DFT results

rhombohedral potassium tantalum nitride KTaN2 in R-3m, no spin / r2SCAN+rVV10 / formation energy: -1.08 eV atom⁻¹
monoclinic magnesium cobalt manganese oxide Mg8Co3Mn3O16 in C2/m / r2SCAN+U / formation energy: -2.40 eV atom⁻¹
PaAl2 in P6/mmm / r2SCAN / formation energy: -0.29 eV atom⁻¹
Cr2TiO8 in C2/m / r2SCAN+rVV10 / formation energy: -2.16 eV atom⁻¹
hexagonal NaNbSeS in P63mc / r2SCAN+rVV10 / formation energy: -1.32 eV atom⁻¹
hexagonal platinum in P63/mmc / r2SCAN / formation energy: 0.04 eV atom⁻¹
tetragonal calcium copper zinc oxide Ca7Cu16ZnO32 in P-4 / r2SCAN+U / formation energy: -1.40 eV atom⁻¹
palmierite-type strontium orthovanadate / r2SCAN / formation energy: -3.12 eV atom⁻¹
rhombohedral barium strontium oxide BaSrO2 in R-3m / r2SCAN / formation energy: -2.85 eV atom⁻¹
tetragonal cesium zinc arsenide CsZn4As3 in P4/mmm / r2SCAN+rVV10 / formation energy: -0.40 eV atom⁻¹
tetragonal CsTb3Ni2Cu6Si6As2 in P-4m2 / r2SCAN / formation energy: -0.61 eV atom⁻¹
rhombohedral yttrium iridium oxide Y6IrO12 in R-3 / r2SCAN / formation energy: -3.26 eV atom⁻¹
TlReO3 in C2/c / r2SCANh / formation energy: -1.41 eV atom⁻¹
keutschite (AgCu2AsS4) / HSE06 / formation energy: -0.26 eV atom⁻¹
K(HNO3)2(NO3) in P1 / r2SCAN+D3 / formation energy: -0.68 eV atom⁻¹
CsSmS2 in P63/mmc / r2SCAN+rVV10 / formation energy: -2.16 eV atom⁻¹
Zn2(NH2)F3 in P21/m / r2SCAN / formation energy: -1.62 eV atom⁻¹
trigonal Ta6CN in P-31c / r2SCAN / formation energy: -0.55 eV atom⁻¹
CoFe4Te4 in Pmm2 / r2SCAN / formation energy: -0.10 eV atom⁻¹
tetragonal ThZnAsN in P4/nmm / r2SCANh / formation energy: -1.36 eV atom⁻¹
Co4Pt4Cu in C2/m / r2SCAN / formation energy: -0.04 eV atom⁻¹
AcB6 in Pm-3m / PBEsol / formation energy: -0.55 eV atom⁻¹
rhombohedral titanium gallium nitride Ti3Ga2N2 in R-3m / r2SCAN / formation energy: -1.25 eV atom⁻¹
monoclinic Ti17Ta3PtAu11C16 in Cm / r2SCAN / formation energy: -0.76 eV atom⁻¹
cubic Laves phase SrAl2 / r2SCAN / formation energy: -0.28 eV atom⁻¹
NiGe64 in R-3m / r2SCAN / formation energy: 0.02 eV atom⁻¹
monoclinic Ba4Tb8Rh14Ir9 intermetallic in P2/m / r2SCAN / formation energy: -0.64 eV atom⁻¹
rhombohedral thallium lead telluride Tl2Pb2Te3 in R-3m / r2SCAN+rVV10 / formation energy: -0.42 eV atom⁻¹
rhombohedral gadolinia in R-3m / r2SCAN / formation energy: -3.63 eV atom⁻¹ [lab value: Gd2O3 (Ia-3): formation enthalpy -1819.6 kJ/mol (298.15 K)]
monoclinic CuV(PO4)2 in P21/m / r2SCAN / formation energy: -2.15 eV atom⁻¹
monoclinic K2Na7Ti3AlAs8 in C2 / PBEsol / formation energy: -0.53 eV atom⁻¹
CrVO4-type vanadium(III) phosphate in Cmcm / r2SCAN / formation energy: -2.55 eV atom⁻¹